First-principles data

an adsorbed gold cluster of 2 atoms on clean NiAl(110) (most stable horizontal arrangement) was studied in r²SCAN+rVV10, where its minimum intra-cluster Au-Au bond length equals 2.86 Å, its closest contact with a surface Ni atom equals 2.52 Å, its total Bader charge of the cluster equals -1.33 e, its Σm_Hirshfeld over the cluster atoms (spin only) equals 0.0 μ_B and its adhesion energy of the cluster to the support, without cluster relaxation energy (positive = attractive) equals 5.47 eV.

Within r²SCAN+rVV10, an adsorbed gold cluster of 6 atoms on clean InP(110) (most stable horizontal arrangement) (remark: the flat form isn't level) is found to have a minimum intra-cluster Au-Au bond length of 2.59 Å, a closest contact with a surface P atom of 2.26 Å, a total Bader charge of the cluster of -1.20 e, a Σm_Hirshfeld over the cluster atoms (spin only) of 0.0 μ_B and an adhesion energy of the cluster to the support, without cluster relaxation energy (positive = attractive) of 9.23 eV.